DFT results

With HSE06, we obtain for the zinc–nitrogen complex (Zn_Sn–N_O) in rutile tin dioxide (charge +2, spin 1/2, about C1 symmetry, nucleus: Sn with 6 O at 2.03 to 2.21 Å, 3.06 Å from the atom with the most spin) (remark: the isotropic part lacks core polarization) a tin-119 hyperfine tensor eigenvalue with the smallest absolute value of -223 MHz, a ¹¹⁹Sn hyperfine A-tensor eigenvalue with the second-largest absolute value of -224 MHz and a principal ¹¹⁹Sn hyperfine coupling constant of largest magnitude of -262 MHz.